Calculated properties

rock-salt SnP
functional: DFT (PBEsol)
second-order elastic constant C$_{44}$: 32.79 GPa
VRH Poisson's ratio: 0.264
speed of sound (longitudinal, polycrystalline): 4.968 km s⁻¹
transverse sound velocity v$_t$ of the polycrystalline aggregate: 2.812 km s⁻¹
θ$_D$^el: 337.8 K

trigonal GaTaCSi (P3m1), under 1.5 GPa
functional: DFT (PBEsol)
electronic DOS in a window of about ±0.2 eV centered on the Fermi energy: 0.416 states/eV per atom